First-principles data

1. TaRu$_{2}$RhAl$_{2}$ (P4mm), neutral Rh-on-Ru antisite (RhRu) (site 2 of 4), supercell size: 48 atoms, reference: pure elements: BEEF-vdW (remark: doubtful: it includes the strain energy of another functional's geometry) formation enthalpy -0.29 eV